film of Pt(111) on Bi2O3(−101) / r2SCAN+rVV10 with HSE06 band edges / electron barrier 1.94 eV
AlAs(110)/ZnSe(110) / r2SCAN+rVV10 with HSE06 band edges / valence offset (film less substrate) 0.566 eV / conduction offset (film less substrate) 0.205 eV [experiment: the interface of ZnSe with AlAs: valence band offset 0.4 eV (AlAs's edge is the higher)]
R-3m GaGeTe(0001) on P-3m1 Ge2Sb2Te5(0001) / r2SCAN+rVV10 with HSE06 band edges / valence offset (film less substrate) -0.108 eV / conduction offset (film less substrate) 0.363 eV
Ti2AlN(0001) deposited on InSe(0001) [P-6m2] / r2SCAN+rVV10 (remark: this method failed a lab check: work of separation) / work of separation 2.54 J/m²
MoSe2(0001) deposited on SrGeTeO6(0001) / r2SCAN+rVV10 / work of separation 0.318 J/m² / shortest distance across 3.14 Å / interface dipole 0.426 eV
Cu2GeTe3(101)/SrSiO3(10-1) / r2SCAN+rVV10 with HSE06 band edges (remark: this method failed a lab check: a barrier's change between two metals on one substrate) / electron barrier 2.69 eV / hole barrier 3.77 eV
HfS3(001)/Y2O3(110) / r2SCAN+rVV10 with HSE06 band edges / valence offset (film less substrate) -0.710 eV / conduction offset (film less substrate) -4.45 eV
PdTe2/monolayer α-In2Se3 (tetrahedral In down) junction / r2SCAN+rVV10 with HSE06 band edges (remark: this method failed a lab check: a barrier's change between two contacts, against spectra) / electron barrier 0.674 eV / hole barrier 0.864 eV
Ba2Nb5O9(001)/cubic CdSe(110) / r2SCAN+rVV10 with HSE06 band edges (remark: this method failed a lab check: a barrier's change between two metals on one substrate) / electron barrier -0.796 eV / hole barrier 2.19 eV
PbI2 on In2Se3-tet / r2SCAN+rVV10 with HSE06 band edges (remark: this method failed a lab check: barrier for holes) / hole barrier from the lower sheet into the upper 1.31 eV
2D heterostructure GaS/HfSe3 / r2SCAN+rVV10 with HSE06 band edges (remark: this method failed a lab check: barrier for holes) / hole barrier from the lower sheet into the upper 1.13 eV
I-42m NiSi3P4(102) on Pbcn MgNb2O6(010) / r2SCAN+rVV10 / work of separation 0.838 J/m² / shortest distance across 1.63 Å / interface dipole 0.897 eV
Fm-3m Al(100) on Pm-3n Nb3Sn(100), fit 2 / r2SCAN+rVV10 / work of separation 3.53 J/m² / shortest distance across 2.62 Å / contact potential 0.591 eV
Ni2B(110)/PbS(111) / r2SCAN+rVV10 with HSE06 band edges (remark: this method failed a lab check: a barrier's change between two metals on one substrate) / hole barrier 0.666 eV
Pd(100)/ZnSnP2(110), lattice match 4 / r2SCAN+rVV10 with HSE06 band edges (remark: this method failed a lab check: a barrier's change between two metals on one substrate) / electron barrier 0.959 eV / hole barrier 0.758 eV
Nd2O3(0001)/Er2O2Se(0001) / r2SCAN+rVV10 with HSE06 band edges (remark: 4f levels left out) / valence offset (film less substrate) -2.44 eV / conduction offset (film less substrate) -0.146 eV